Calculated properties

Q: What does r²SCAN give for WCoPt (Imm2)?
A: The partial DOS of W 5d states at EF per eV and W atom is 0.42, the partial DOS of Co 3d states at EF per eV and Co atom is 0.73 and the partial DOS of Pt 5d states at EF per eV and Pt atom is 0.30.

Q: What does r²SCAN give for Pd3AuZn4 (P4/mmm)?
A: The partial DOS of Pd 4d states at EF per eV and Pd atom is 0.16, the partial DOS of Au 5d states at EF per eV and Au atom is 0.078 and the partial DOS of Zn 3d states at EF per eV and Zn atom is 0.006.

Task: estimate the r²SCAN result for Y3Cu3Al8 (Immm).
Answer: partial DOS of Y 4d states at EF per eV and Y atom 0.83, partial DOS of Cu 3d states at EF per eV and Cu atom 0.11 and partial DOS of Al 3p states at EF per eV and Al atom 0.21

Task: estimate the r²SCAN result for Nb2MoRu (P4/mmm).
Answer: partial DOS of Nb 4d states at EF per eV and Nb atom 0.30, partial DOS of Mo 4d states at EF per eV and Mo atom 0.26 and partial DOS of Ru 4d states at EF per eV and Ru atom 0.38

Task: estimate the r²SCAN result for Lu8Te (P-62m).
Answer: partial DOS of Lu 5d states at EF per eV and Lu atom 0.84, partial DOS of Lu 4f states at EF per eV and Lu atom 0.002, partial DOS of Te 5s states at EF per eV and Te atom 0.013 and partial DOS of Te 5p states at EF per eV and Te atom 0.078

Q: What does r²SCAN give for ZrCoRuSn (F-43m)?
A: The partial DOS of Zr 4d states at EF per eV and Zr atom is 0.33, the partial DOS of Co 3d states at EF per eV and Co atom is 0.30, the partial DOS of Ru 4d states at EF per eV and Ru atom is 0.40, the partial DOS of Sn 5s states at EF per eV and Sn atom is 0.016 and the partial DOS of Sn 5p states at EF per eV and Sn atom is 0.21.

Task: estimate the r²SCAN result for BaRhSiN (P4/nmm).
Answer: partial DOS of Ba 5d states at EF per eV and Ba atom 0.029, partial DOS of Rh 4d states at EF per eV and Rh atom 0.12, partial DOS of Si 3p states at EF per eV and Si atom 0.044 and partial DOS of N 2p states at EF per eV and N atom 0.055

Q: What does r²SCAN give for MgPdZn6 (C2/m)?
A: The partial DOS of Pd 4d states at EF per eV and Pd atom is 0.14 and the partial DOS of Zn 3d states at EF per eV and Zn atom is 0.005.